Q: What does TASK give for interstitial O near the monoclinic HfO2(001)/amorphous SiO2 interface (5.4 Å into the amorphous SiO2 from interface 2, bonded to 2 Si at charge 0, bonded to 2 Si at charge -2) (remark: one site in one model; shallow levels aren't counted; the defect moves or rebonds away from this site)?
A: The equilibrium defect charge state for EF at the monoclinic HfO2 VBM is 0.00 e and the lowest-formation-energy charge state for EF at the conduction band edge of m-HfO2 is -2 e.